We ran GGA-PBEsol on hexagonal RbScTe2 (P63/mmc) and found that its C13 is 20.34 GPa, its C33 is 59.56 GPa, its C44 is 20.87 GPa, its Poisson's ratio (Hill) is 0.257, its longitudinal wave velocity of the polycrystalline aggregate is 3.441 km/s and its shear sound speed (polycrystalline) is 1.967 km/s.
We ran r²SCAN+D3(BJ) on orthorhombic C7Br9N (Fdd2) (remark: doubtful) and found that its conduction-band effective mass is 3.49 m₀.
We ran GGA-PBEsol on orthorhombic Ge2N2O (Imm2) and found that its conduction-band effective mass is 0.33 m₀.
We ran GGA-PBEsol on NaZrPO5 (C2/c) (+1.2% biaxial strain in the (001) plane) and found that its conduction-band effective mass is 1.36 m₀.